Computed values

compound	space group	case	functional	remark	result
transfer of one iodine atom from AlI3* to the surface, leaving AlI2*, on CoAl(110) (Al/Co-terminated, 3.3 preadsorbed CH2CHCH2/nm²)	-	slab cell with a surface area of 0.91 nm²	harmonic transition-state theory on optB88-vdW//rev-vdW-DF2	the same calculation in rev-vdW-DF2 missed its lab check on clean surfaces' barriers; the barrier may be too high, as the path starts above the reactants' lowest state; the saddle has no imaginary mode on a rigid slab; may be too fast, as any rise to the separated fragments isn't counted	lg(k_fwd/s⁻¹) at 200 °C -2.8; lg(k_fwd/s⁻¹) at 300 °C -0.3; lg(k_fwd/s⁻¹) at 400 °C 1.5; log10 of the reactive sticking coefficient at 300 °C, neglecting site blocking by the layer -1.7
otherwise adsorbate-free GaSb(110) surface	-	reaction PH3(g) + CH3* → PH2* + CH4(g) (exchange with a surface group; the molecule's H atom bonds to the surface group's C atom, and the rest of the molecule stays on the surface) at a surface Ga atom, H on an adjacent Sb, 1.58 nm² surface cell	r2SCAN+rVV10	-	Bader charge of reacting Ga (TS) 0.58 e; Bader charge of reacting C (TS) -0.45 e; Bader charge of reacting P (TS) 0.80 e; Bader charge of reacting H (TS) 0.21 e
P substituting for Si at the coincidence interface of Si-terminated CoSi2(111) with N-terminated wurtzite AlN(000-1)	-	substituting for Si 2.1 Å from the interface plane, one solute atom per 1.10 nm², matched at 9:13 surface cells, rotated by 13.9°, AlN strained by 0.7% and 0.7%	r2SCAN	not checked against measurements; an idealized interface, with no sites tried inside the AlN	E_seg vs. substitutional solute in bulk CoSi2 (E_seg < 0: segregation favored) -0.18 eV
ferroelectric Pca2_1 Hf0.5Zr0.5O2(001) film sandwiched between Ti-terminated TiN(111) electrodes under short-circuit conditions	-	8 cation planes thick, ordered alloy, rock-salt TiN strained to fit the film, abrupt single-domain model, polarization counted from cubic fluorite, with Ta in place of all the outermost cations and 1/2 O added for each outermost cation at its top interface, polarized toward the top interface	RPBE on r2SCAN+rVV10 geometries	not checked against measurements; the reference film became distorted at an interface	change in conduction band offset at the top electrode relative to the stoichiometric interface 0.69 eV
polar o-Hf0.5Zr0.5O2 with 3.12% of the cations replaced by Sr and 1.56% of the O sites left vacant as compensation	-	(111)-oriented film at 0% epitaxial strain, biaxial, one Zr16Hf15SrO63 special quasirandom structure, uniform switching in which polar layers become spacers and vice versa	r2SCAN	the same calculation in r2SCAN+rVV10 missed its lab check; real films switch at far lower fields	forward intrinsic coercive field (maximum-slope estimate from the switching path) 11.2 MV/cm; intrinsic E_c from the steepest slope of the path (backward) 9.9 MV/cm
cubic Y2O3	-	defect pair of a Ge atom occupying an Y lattice site and a Hf atom occupying an Y lattice site (Ge(Y)–Hf(Y)), charge -1, spin 1/2, on the Y site with 6 O at a mean 2.28 Å and the Y site with 6 O at a mean 2.28 Å, about C1 symmetry, nucleus: Hf with 6 O at 1.97 to 2.22 Å, part of the defect, 3.86 Å from the atom with the most spin	PBEsol on HSE06 geometries	the isotropic part lacks core polarization	isotropic hyperfine coupling constant of ¹⁷⁷Hf -0.63 MHz; ¹⁷⁷Hf anisotropic hyperfine parameter b (A∥ = a + 2b) 0.07 MHz
amorphous oxide with a metal composition of In:Ga:Zn = 1:3:6	-	Zn atom (neighbours O at 1.86, 1.92, 1.98 and 1.99 Å; nearest metal Zn at 2.98 Å; 2.44 Å from the defect) at interstitial H (charge +1; as a hydroxyl; nearest metals Zn at 2.4 Å, Zn at 2.4 Å, Zn at 2.5 Å, Ga at 2.6 Å and Zn at 2.6 Å)	r2SCAN	such values missed their lab check; a learned potential made the glass	electric quadrupole interaction constant C_Q(⁶⁷Zn) -20.0 MHz; electric field gradient asymmetry parameter 0.49
thermal ALD of W on W(110) from WH2Cp2, then O2, then CH3OH	-	doses: 10 Pa for 2 s then 100 Pa for 10 s then 100 Pa for 10 s, with 5 s purges	a mean-field microkinetic model on optB88-vdW//rev-vdW-DF2 (worse than guessing on published processes)	this model missed its lab check; the precursor already loosens a ligand as it lands; the model has no sink for the precursor's carbon, so any that stays limits growth; saturation is unsure, as dense layers rebuild the surface; self-limited growth, with solid W17O47 favoured	net W deposition per ALD cycle at 200 °C 0.30 atoms/nm²
homogeneous gas reaction IrCl(CO)3 + SiCl3 → Ir(CO)3 + SiCl4 (abstraction route)	-	-	PBE0-D3(BJ)//ωB97X-D3(BJ)	the same calculation in ωB97M-V missed its lab check on activation energies; strong spin-orbit coupling is left out	activation enthalpy ΔH‡ at 298 K for the doublet pathway from isolated reactants -58.5 kJ/mol
amorphous SiO2 with 4.1 F per nm²	-	etch step (*O)2SiF2 + ClF3(g) → (*O)SiF3 + *OClF2 (ClF3 breaking the Si-O back bond), at the Si that starts bonded to F at 1.56, F at 1.58, O at 1.60 and O at 1.61 Å, whose 1.61 Å bond breaks, 1.45 nm² cell	RPBE//r2SCAN+rVV10	not checked against measurements; one patch of a glass that a learned potential made; one site of one small amorphous model; other bonds change too; the surface is metastable, as it has a lower form	reaction energy from separated reactants to product at the most favorable site found 0.36 eV
third transition state in the aqueous cleavage of the Hf-O bond of Hf(OSiH3)2(OH)-OSiH3 (a cluster model of a silicate of Hf) by HF2⁻	-	3 further explicit waters, etchant at 1 mol/L, a path on which the metal first binds the new group; at this point: H transfer	B3LYP-D4/C-PCM	-	d(Hf–O) for the bond to the leaving group 2.208 Å; absolute value of the imaginary frequency 533 1/cm
gaseous Ge(hmds)	-	name: (bis(trimethylsilyl)amido)germanium	G0W0@ωB97X-D3(BJ)//ωB97X-D3(BJ)	not checked against measurements	binding energy of occupied level 19, counted from the highest, with levels of like energy grouped 22.6 eV; binding energy of occupied level 20, counted from the highest, with levels of like energy grouped 22.9 eV; binding energy of occupied level 21, counted from the highest, with levels of like energy grouped 24.9 eV
single Nb atom adsorbed at an A-type, square-microfaceted step of Ag(111)	-	-	transition-state theory on PBEsol with r2SCAN+rVV10's prefactor	the same calculation in r2SCAN+rVV10 missed its lab check on barriers; the adatom is metastable, as it's lower once it enters or rearranges the surface; the prefactor is assumed, and may be tenfold off; only a scale, as the barrier is under 3 kT	step-edge exchange rate per path for adatom descent at 25 °C 5.4e+10 s⁻¹; step-edge exchange rate per path for adatom descent at 100 °C 9.7e+10 s⁻¹; step-edge exchange rate per path for adatom descent at 250 °C 1.9e+11 s⁻¹; step-edge exchange rate per path for adatom descent at 400 °C 2.7e+11 s⁻¹
reaction Pt(CH2CHCH2)2* → Pt(CH2CHCH2)* + CH2CHCH2* on Si-terminated PtSi(011) (axes b < a < c) precovered with 5.7 I per nm²	-	slab cell with a surface area of 1.58 nm²	harmonic transition-state theory on r2SCAN+rVV10//rev-vdW-DF2	the same calculation in rev-vdW-DF2 missed its lab check on clean surfaces' barriers; the layer rearranges into a higher form than its reference, and a lower one may exist; may be too fast, as any rise to the separated fragments isn't counted	log10 of the reactive sticking coefficient at 300 °C, neglecting site blocking by the layer -1.6
amorphous In-Ga mixed oxide with a molar In-to-Ga ratio of 1:2	-	Ga atom (bonded to 5 O; 3.33 Å from the defect) at interstitial H (charge -1; as H on metal; nearest metals Ga at 1.5 Å, Ga at 2.5 Å, Ga at 3.0 Å, Ga at 3.1 Å and Ga at 3.3 Å)	r2SCAN	such values missed their lab check; a learned potential made the glass; usually not the lowest form at this charge	⁷¹Ga quadrupole coupling constant (C_Q) -19.5 MHz; electric field gradient asymmetry parameter 0.82
amorphous In-Ga oxide (In:Ga = 2:1)	-	Ga atom (neighbours O at 1.83, 1.86, 1.88, 1.98 and 2.28 Å; nearest metal Ga at 2.88 Å; 2.76 Å from the defect) at interstitial H (charge +1; as a hydroxyl; nearest metals Ga at 2.4 Å, In at 2.6 Å, Ga at 2.7 Å, In at 2.7 Å and Ga at 2.8 Å)	r2SCAN	not checked against measurements; a learned potential made the glass; without the cell's charged background, about 0.2 eV higher per unit of positive charge; with the core hole its sign may differ	initial-state ΔBE(Ga 1s) vs. the Ga mean in the defect-free film 0.32 eV; initial-state Ga 1s core-level shift (CLS) from the same atom's binding energy in the pristine structure 0.42 eV
H-saturated Si(111) (one H per top Si) after 5.2 nm⁻² of exchange, F replacing H	-	one impact of a neutral 25 eV Ar atom, at normal incidence onto a 0 K slab, aimed 0.1 Å from the highest Si, flight line 0.10 Å from H (height 1.5 Å above the top) and 0.10 Å from Si (at the top)	r2SCAN	not checked against measurements; one trajectory, not a mean	energy of the relaxed post-impact slab and all outgoing species at rest, relative to the initial slab plus the isolated projectile 9.15 eV
monoclinic HfO2	-	defect pair of a S atom occupying an O lattice site and a W atom occupying a Hf lattice site (S(O)–W(Hf)), charge +1, spin 1/2, on the O site with 4 Hf at a mean 2.20 Å, about C1 symmetry, nucleus: Hf with 7 O at 2.03 to 2.24 Å, 3.23 Å from the atom with the most spin	PBEsol on HSE06 geometries	-	∫(ρ↑ − ρ↓) dV over the atom's Voronoi cell 0.001 electrons
Ge(001)–Al2O3 interface	-	Ge atom (bonded to 1 F at 1.77 Å, 1 O at 1.89 Å and 2 Ge at 2.45 to 2.54 Å; bonded to the added F; 0.1 Å into the amorphous Al2O3 from the interface) at a Ge dangling bond (backed by three Ge) with added F (charge 0; 0.4 Å into the amorphous Al2O3 from the interface) in a stack	PBEsol ΔSCF on HSE06 geometries	atoms' shifts narrowly missed their lab check; one small model of the interface; the defect has rebonded away from its first site; includes this model's interface dipole	Ge 2p XPS chemical shift from the mean binding energy inside the defect-free germanium 0.46 eV; initial-state contribution to the Ge 2p core-level shift relative to the mean line position inside the defect-free Ge 0.11 eV; screening contribution to the Ge 2p binding-energy shift with respect to the average inside the germanium without the defect 0.35 eV
N2O* → N2* + O* on Ir(111) precovered with 2.9 PF3/nm²	-	slab cell with a surface area of 1.03 nm²	RPBE//rev-vdW-DF2	-	activation barrier for the back reaction starting from separately adsorbed products 2.36 eV; transition-state energy referenced to the vapor-phase reactant 0.45 eV; transition-state destabilisation relative to the clean surface, both energies referenced to the gas (positive = less stable) 0.15 eV
SiC	P63mc, hexagonal	substitutional Cu on the Si site at the Si-core 90° Shockley partial in the basal plane, 4H polytype, Burgers vector 1/3⟨1-100⟩, line along ⟨11-20⟩, glide plane (0001), core structure: glide set, with the single-period reconstruction, one defect per 12.3 Å of line	r2SCAN	this method missed its lab check in Si	segregation energy to the dislocation with E_F at VBM + 0.51 eV, sign chosen so that positive means attraction 3.27 eV; segregation energy to the dislocation with E_F at VBM + 2.07 eV, sign chosen so that positive means attraction 2.35 eV
ferroelectric LiNbO3	R3c	Rh on Li's site, with the pure elements as reservoirs	rev-vdW-DF2 with HSE06 band edges	not checked against measurements	defect formation energy at mid-gap 2.85 eV; stable charge state q at midgap E_F 2 e
reaction dmap* → CH3CHCH2N(CH3)CH3* + O* on Ni/Si-terminated NiSi(010) (axes b < a < c)	-	dmap: 1-dimethylamino-2-propoxide	rev-vdW-DF2	this method missed its lab check	forward barrier E_a,fwd, referenced to the adsorbed reactant 1.36 eV
the gas-phase ligand exchange NbH2Cl3 + AlH3 → NbH3Cl2 + AlH2Cl	-	-	ωB97M-V//ωB97X-D3(BJ)	not checked against measurements	reaction enthalpy ΔH_r (298 K) -39.9 kJ/mol; ΔG_r at 1 bar and 100 °C -42.6 kJ/mol; ΔG_r at 1 bar and 200 °C -43.7 kJ/mol; ΔG_r at 1 bar and 300 °C -44.8 kJ/mol; ΔG_r at 1 bar and 400 °C -46.0 kJ/mol